Q: What does r2SCAN+rVV10 give for rhombohedral ZrBaP2 [R-3m, #166]?
A: The shear modulus is 47.5 GPa, the Young's modulus is 118 GPa, the Poisson ratio is 0.24, the density is 4.88 g/cm³, the hydrostatic bulk modulus is 76.3 GPa and the universal anisotropy index is 1.1.

Task: estimate the r2SCAN result for orthorhombic FeSeS [Pmn2_1, #31].
Answer: shear modulus 116 GPa, Young's modulus 271 GPa, Poisson ratio 0.17, density 6.18 g/cm³, hydrostatic bulk modulus 138 GPa and universal anisotropy index 0.21

Task: estimate the r2SCAN+rVV10 result for trigonal La2SeS2 [P-3m1, #164].
Answer: shear modulus 24.1 GPa, Young's modulus 64.1 GPa, Poisson ratio 0.33, density 5.03 g/cm³, hydrostatic bulk modulus 60.4 GPa and universal anisotropy index 1.3

Task: estimate the r2SCAN result for quasi-skutterudite Sn13Rh4Sr3 [Pm-3n, #223].
Answer: shear modulus 34.7 GPa, Young's modulus 90.3 GPa, Poisson ratio 0.30, density 7.67 g/cm³, hydrostatic bulk modulus 75.9 GPa and universal anisotropy index 0.14

Q: What does r2SCAN give for monoclinic AuNb2Ta8 [C2/m, #12]?
A: The shear modulus is 59.0 GPa, the Young's modulus is 161 GPa, the Poisson ratio is 0.37, the density is 15.4 g/cm³, the hydrostatic bulk modulus is 199 GPa and the universal anisotropy index is 0.04.

Task: estimate the r2SCAN result for monoclinic In2BaF8 [C2/m, #12].
Answer: shear modulus 37.2 GPa, Young's modulus 99.9 GPa, Poisson ratio 0.34, density 6.07 g/cm³, hydrostatic bulk modulus 104 GPa and universal anisotropy index 2.4

Task: estimate the r2SCAN result for monoclinic Ni6Zr2Si [C2/m, #12].
Answer: shear modulus 83.8 GPa, Young's modulus 220 GPa, Poisson ratio 0.32, density 8.15 g/cm³, hydrostatic bulk modulus 199 GPa and universal anisotropy index 0.46

Q: What does r2SCAN give for hexagonal Ir3Nb2Zr3 [P6_3/mcm, #193]?
A: The shear modulus is 72.4 GPa, the Young's modulus is 193 GPa, the Poisson ratio is 0.33, the density is 11.7 g/cm³, the hydrostatic bulk modulus is 194 GPa and the universal anisotropy index is 0.30.

Q: What does r2SCAN give for tetragonal Cs3SiF7 [P4/mbm, #127]?
A: The shear modulus is 11.7 GPa, the Young's modulus is 30.7 GPa, the Poisson ratio is 0.31, the density is 4.42 g/cm³, the hydrostatic bulk modulus is 27.0 GPa and the universal anisotropy index is 1.4.

Q: What does r2SCAN+rVV10 give for triclinic C15H11NOS2 [P-1, #2]?
A: The shear modulus is 4.5 GPa, the Young's modulus is 12.0 GPa, the Poisson ratio is 0.32, the density is 1.51 g/cm³, the hydrostatic bulk modulus is 10.6 GPa and the universal anisotropy index is 4.6.

Task: estimate the r2SCAN result for monoclinic Al2La4O9 [P2_1/c, #14].
Answer: shear modulus 55.8 GPa, Young's modulus 145 GPa, Poisson ratio 0.30, density 5.28 g/cm³, hydrostatic bulk modulus 117 GPa and universal anisotropy index 0.09

Q: What does r2SCAN give for monoclinic RuSrN3 [P2/m, #10]?
A: The shear modulus is 36.2 GPa, the Young's modulus is 94.7 GPa, the Poisson ratio is 0.31, the density is 5.24 g/cm³, the hydrostatic bulk modulus is 64.0 GPa and the universal anisotropy index is 7.9.

Task: estimate the r2SCAN result for orthorhombic GaAg3Ba2 [Imm2, #44].
Answer: shear modulus 12.2 GPa, Young's modulus 33.1 GPa, Poisson ratio 0.35, density 6.23 g/cm³, hydrostatic bulk modulus 35.2 GPa and universal anisotropy index 0.39

Task: estimate the r2SCAN result for monoclinic K3NdP2O8 [P2_1/m, #11].
Answer: shear modulus 26.6 GPa, Young's modulus 69.2 GPa, Poisson ratio 0.30, density 3.74 g/cm³, hydrostatic bulk modulus 56.6 GPa and universal anisotropy index 1.3
As measured, K3NdP2O8 (P21/m) has a density of 3.75 g/cm³ (monoclinic, from lattice constants).

Q: What does r2SCAN give for cubic Cu3Ti3O [Fd-3m, #227]?
A: The shear modulus is 82.4 GPa, the Young's modulus is 212 GPa, the Poisson ratio is 0.29, the density is 6.68 g/cm³, the hydrostatic bulk modulus is 167 GPa and the universal anisotropy index is 0.09.

Task: estimate the r2SCAN result for tetragonal InCrTi2 [P4/mmm, #123].
Answer: shear modulus 66.6 GPa, Young's modulus 169 GPa, Poisson ratio 0.27, density 6.61 g/cm³, hydrostatic bulk modulus 122 GPa and universal anisotropy index 0.32